Calculated properties

Compound  System  Method  Remark  Result
bare Si(100), with buckled dimers (p(2×2))  reaction ZrCl4 → ZrCl3* + Cl* (dissociative adsorption), simulation box cross-sectional area: 1.18 nm2  HSE06-D3(BJ)//r2SCAN+rVV10  its k-points omit Γ, so the gap may be too wide  theoretical gap of the thin slab with its surface states (before the step) 0.80 eV; highest occupied level of the slab (before the step, relative to vacuum) -5.50 eV; lowest unoccupied level of the slab (before the step, relative to vacuum) -4.70 eV; theoretical gap of the thin slab with its surface states (with the products adsorbed) 0.99 eV
(101) surface of α-cristobalite SiO2 with a single-silanol density of 4.9 nm⁻²  etch step (*O)3HfF + HCl(g) → (*O)2HfClF···*OH (HCl adding across the Hf-O back bond; Hf in place of the reacting Si atom), simulation box with 1.63 nm² in-plane area  HSE06-D3(BJ)//r2SCAN+rVV10  -  theoretical gap of the thin slab with its surface states (before the step) 7.66 eV; highest occupied level of the slab (before the step, relative to vacuum) -9.11 eV; lowest unoccupied level of the slab (before the step, relative to vacuum) -1.45 eV; theoretical gap of the thin slab with its surface states (at the transition state) 7.69 eV; theoretical gap of the thin slab with its surface states (with the products adsorbed) 7.34 eV